DFT results

[r²SCAN+rVV10] Ga2S3 monolayer (α-In2Se3 prototype), at +4% biaxial strain, in a form with sixfold metals and the middle anion centred (AbCaB), on the polar form's lattice (remark: not checked against measurements): energy relative to the polar form = 628.80 meV per 5-atom cell
[LDA] an α-In2Se3-type monolayer of In2S3, at -1% biaxial strain, in a form that is polar, but stacked as AbBaC, on the polar form's lattice (remark: not checked against measurements): energy relative to the polar form = 9.01 meV per 5-atom cell
[r²SCAN] Ga2Se3 monolayer (α-In2Se3 prototype), at +1% biaxial strain, in a form with sixfold metals and the middle anion moved along a lattice vector, on the polar form's lattice (remark: not checked against measurements): energy relative to the polar form = -4.32 meV per 5-atom cell
[PBEsol] ML α-In2Se3, at -1% biaxial strain, in a form with sixfold metals and the middle anion moved along a lattice vector, on the polar form's lattice (remark: not checked against measurements): energy relative to the polar form = -25.00 meV per 5-atom cell